Computed values

| crystal | space group | case | theory | remark | result |
|---|---|---|---|---|---|
| AuInBi | P6<sub>3</sub>mc | - | MGGAC | - | D(E) averaged from about 0.2 eV below to about 0.2 eV above E<sub>F</sub> 0.452 states/eV per atom |
| (110) CoPt<sub>2</sub>Pd surface | P4/mmm | 3.8 Å film | GGA-PBEsol | - | D(E) averaged from about 0.2 eV below to about 0.2 eV above E<sub>F</sub> 1.502 states/eV per atom; largest local spin magnetic moment μ<sub>spin</sub> 2.127 μB |
| HfZrAg<sub>2</sub> | - | (110)-oriented film, about 7 Å thick, with Ti for the outermost Zr | r²SCAN | - | D(E) averaged from about 0.2 eV below to about 0.2 eV above E<sub>F</sub> 0.645 states/eV per atom; electron spin polarization in an energy window around E<sub>F</sub> 8.46 %; largest local spin magnetic moment μ<sub>spin</sub> 1.186 μB |
| Sr2AuCu | P21/m | (010) surface, 6.7 Å film | r2SCAN+SOC | - | D(E) averaged from about 0.2 eV below to about 0.2 eV above E<sub>F</sub> 0.502 states/eV per atom |
| (10-10) Mg<sub>6</sub>MnGa<sub>2</sub> surface | P-62m | 20.8 Å film | MS1 | not the ground state | D(E) averaged from about 0.2 eV below to about 0.2 eV above E<sub>F</sub> 0.520 states/eV per atom; electron spin polarization in an energy window around E<sub>F</sub> -25.51 %; largest local spin magnetic moment μ<sub>spin</sub> 3.979 μB |
| Ca<sub>2</sub>ScPd<sub>3</sub> | - | (101)-oriented film, about 10 Å thick (on the ordered crystal's own axes), with La for the outermost Ca | HSE | - | D(E) averaged from about 0.2 eV below to about 0.2 eV above E<sub>F</sub> 0.522 states/eV per atom |
| (10-10) Zr<sub>3</sub>Co<sub>2</sub>PtAl<sub>3</sub> surface | P-62m | 18.0 Å film | rVV10 | - | D(E) averaged from about 0.2 eV below to about 0.2 eV above E<sub>F</sub> 0.733 states/eV per atom |
| (110) Ru<sub>4</sub>FeIr<sub>4</sub> surface | I4/mmm | 11.3 Å film | r2SCAN+rVV10 | - | D(E) averaged from about 0.2 eV below to about 0.2 eV above E<sub>F</sub> 1.090 states/eV per atom; electron spin polarization in an energy window around E<sub>F</sub> -1.87 %; largest local spin magnetic moment μ<sub>spin</sub> 3.002 μB |